Simulation summary

Task: estimate the r2SCAN result for Au2InBi (space group Pm).
Answer: unscreened Drude plasma energy 7.00 eV, unscreened plasma energy (minimum over polarisation directions) 6.24 eV, energy of the lowest plasmon mode 10.95 eV, quasi-static Q_LSPR (−ε1/ε2) at 633 nm 1.1, αs (opaque sample) 22 % and daylight transmission at 10 nm thickness 18 %

Task: estimate the r²SCAN+rVV10 result for C11H19NO6 (space group P-1).
Answer: V/N 7.9 Å^3/atom